Simulation summary

With DFT-PBEsol, we obtain for CuRh [Amm2] an intrinsic resistivity at 300 K of 31.8 μΩ·cm.
With hybrid DFT (HSE06), we obtain for HgZn2SeTe2 [Imm2] (+1% uniaxial strain along [010]) a calculated minimum vertical band gap of 1.031 eV, a strain energy per atom of 0.532 meV/atom and an axial stress under uniaxial loading (tensile positive) of 0.585 GPa.
With SevenNet-0 (machine-learned potential), we obtain for In4Y3LaO12 [Pm] an average volume per atom of 13.7 A^3/atom.
With hybrid DFT (HSE06), we obtain for Pt2Nb [I4/mmm] a bulk modulus K of 263 GPa.
With SG4, we obtain for Na3AgBr3I [Pm-3m] (remark: doubtful) a hole eff. mass (directional harmonic avg.) of 0.618 m0.
Calculations on CaLa2SbN [P4/mmm] with hybrid DFT (HSE06) (remark: doubtful: it includes the strain energy of another functional's geometry) yield a ΔH_f of -1.11 eV per atom.
Calculations on YZrSnC [P-3m1] with DFT-PBEsol yield an average volume per atom of 19.5 A^3/atom.
With DFT (LDA), we obtain for SnSi4C [Imm2] (pressurized to 12 GPa) an average DOS within approximately ±0.2 eV of the Fermi level of 0.217 states/eV per atom.